Compound; Space group; System; Theory; Mean distance to the nearest neighbour [Å]; Distance between the film's outermost nuclei [Å]; Shortest distance between two atoms [Å]
Zn2Cu5; #166; (11-20) face, 3.9 Å thick film; DFT (PBE); 2.499; 2.709; 2.417
ordered Si0.5Sn0.5; #194; (11-20) face, 3.8 Å thick film; DFT (PBEsol); 2.727; 2.556; 2.727
PtIrGeSi; #11; (010) face, 7.2 Å thick film; DFT (PBEsol); 2.377; 5.652; 2.325
ordered ZnS0.8Se0.2; #160; (11-20) face, 3.8 Å thick film; DFT (PBEsol); 2.252; 2.595; 2.236
NbTa2Ge4Si2; #21; (001) face, 20.0 Å thick film; DFT (PBEsol); 2.611; 18.14; 2.521
Mo4Ta; #69; (010) face, 9.1 Å thick film; DFT (PBE); 2.701; 6.980; 2.675
GaMgN; #129; (100) face, 4.8 Å thick film; DFT (PBEsol); 1.914; 3.788; 1.805
ordered In0.5Al0.5N; #156; (11-20) face, 8.3 Å thick film; DFT (PBEsol); 1.919; 7.005; 1.810